| crystal | system | functional | remark | O K-edge XAS peak cross-section (1st of 2 peaks) [Mb] | O K-edge XAS intensity at the top of peak 2 of 2 (as a cross section) [Mb] |
|---|---|---|---|---|---|
| amorphous InGaZnO4 | O atom (neighbours Zn at 1.96 Å (which has 5 O), In at 2.04 Å (5 O), In at 2.13 Å (6 O)), defect-free, quenched sample 1, rearranged to a lower form, 1 eV broadening, energy scale calibrated to ZnO's measured peak | r2SCAN with half a core hole | not checked against measurements; a learned potential made the glass | 1.07 | 0.90 |